At the PBEsol level, an isolated sheet of S1 Se1 W1 (remark: doubtful) shows a CBM depth below vacuum of 3.99 eV.

According to HSE06, an isolated sheet of Pb1 Se2 Sn1 (remark: doubtful) has a CBM depth below vacuum of 2.82 eV.

According to HSE06@PBE, an isolated sheet of Br6 Ga1 Sb1 (+1.5% biaxial strain in its plane) has a CBM depth below vacuum of 4.27 eV.

According to PBEsol, an isolated sheet of indium sesquitelluride (on the lattice of Sb2Te3) has a CBM depth below vacuum of 4.07 eV.

According to TPSS, an isolated sheet of ordered W0.5Mo0.5S2 (-0.75% biaxial strain in its plane) has a CBM depth below vacuum of 4.05 eV.

At the HSE06 level, an isolated sheet of cadmium diiodide (-0.8% biaxial strain in its plane) shows a CBM depth below vacuum of 3.42 eV.

At the r2SCAN level, an isolated sheet of Ge3 S2 Se4 (on the lattice of Sn3S2Se4) (remark: doubtful) shows a CBM depth below vacuum of 6.10 eV.

According to HSE06, an isolated sheet of Br4 Cd1 Pb1 (-0.5% biaxial strain in its plane) has a CBM depth below vacuum of 3.27 eV.

According to HSE06@PBE, an isolated sheet of aluminium nitride has a CBM depth below vacuum of 2.18 eV.

At the PBEsol level, a sheet of Bi5SbSeTe8 (+1% biaxial strain in its plane) shows a CBM depth below vacuum of 4.68 eV.

At the PBEsol level, a sheet of As2Te3 shows a CBM depth below vacuum of 4.14 eV.

According to HSE06@PBE, an isolated sheet of bismuth sulphide (+6% uniaxial strain along a shortest lattice vector) has a CBM depth below vacuum of 5.53 eV.